Simulation summary

formula & system & functional & Wiberg bond order from Fe to the ligand's alcohol O & min. Fe–O(aqua) Wiberg bond order (WBO) & Fe–H₂O Wiberg bond order (highest value) \\
\hline
[Fe(C$_{2}$H$_{7}$NO)(H$_{2}$O)$_{5}$]³⁺ dissolved in water & octahedral, sextet, ligand bound by 1 alcohol O, protonated at amine N; ligand, in any protonation state: ethanolamine & ωB97M-V/SMD//B3LYP-D4 with no outer waters & 0.80 & 0.18 & 0.22 \\